Computed values

## trigonal Ca₂Ga₂S₅ (calcium gallium sulfide) [P-3m1]
PET-OMAD-S+D3(BJ) (machine-learned potential) results
C44: 20.74 GPa
Poisson's ratio (Hill): 0.289